{"formula": "CsRbIn2Br3F3", "sg": "No. 160", "xc": "PET-MAD-S 1.6 (machine-learned potential)", "remark": "doubtful: the cell and its end members may not have kept one structure", "energy of mixing from Cs2In2Br3F3 and Rb2In2Br3F3 in the R3m structure [meV/atom]": 4.631}